First-principles data

[PET-OMat-S+D3(BJ) (machine-learned potential)] chalcopyrite ZnSiAs2, (110) plane strained biaxially by -2.4%: strain energy = 11.97 meV/atom, mean in-plane stress σ∥ (positive = tensile) = -3.735 GPa
[DFT-r2SCAN] ilmenite-type ZnGeO3 (R-3), +3% shear strain between [1-100] and [0001]: strain energy = 0.874 meV/atom, shear component of the stress tensor = 1.012 GPa
[SevenNet-0 (machine-learned potential)] Zn3CuS4 (P-43m), uniaxial strain ε = +3% along [111]: strain energy = 5.309 meV/atom, uniaxial stress (tension positive) = 2.867 GPa
[DFT-PBEsol] Fe3Si2 (R-3m), (0001) plane strained biaxially by -0.75% (remark: doubtful): strain energy = 2.204 meV/atom
[PET-OMAD-S (machine-learned potential)] WReSeS3, two-dimensional (2D) nanosheet, uniaxially strained by -2% along a shortest lattice vector: strain energy = 3.857 meV/atom, σ2D (uniaxial, tensile positive) = -2.194 N/m
[PET-OMat-S (machine-learned potential)] BaSrRu2O6 (Imm2), uniaxial strain ε = -0.75% along [001]: strain energy = 0.443 meV/atom, uniaxial stress (tension positive) = -1.460 GPa
[DFT-PBEsol] Ni8N (Fm-3m), ε = +1.5% along [001], all other strain components zero: strain energy = 2.173 meV/atom, uniaxial stress (tension positive) = 4.444 GPa
[MS1] W (Pm-3n), -1.5% uniaxial strain along [110], other dimensions held: strain energy = 6.231 meV/atom, uniaxial stress (tension positive) = -8.126 GPa
[MACE-MPA-0 (machine-learned potential)] Cd5Hg3Se6Te2 (R3m), uniaxial strain ε = +0.75% along [1-100]: strain energy = 0.212 meV/atom, uniaxial stress (tension positive) = 0.283 GPa
[DFT-r2SCAN] GaAl3P2Sb2 (Cm), (001) plane strained biaxially by +2%: strain energy = 7.779 meV/atom, mean in-plane stress σ∥ (positive = tensile) = 2.478 GPa
[DFT-r2SCAN] MnFe2Ni (P4/mmm), (001) plane strained biaxially by -1.6% (remark: doubtful): strain energy = 3.224 meV/atom, mean in-plane stress σ∥ (positive = tensile) = -2.759 GPa
[TPSS] delafossite ScCuO2 (R-3m), +4.5% biaxial strain in the (0001) plane, other dimensions held: strain energy = 39.80 meV/atom, mean in-plane stress σ∥ (positive = tensile) = 10.42 GPa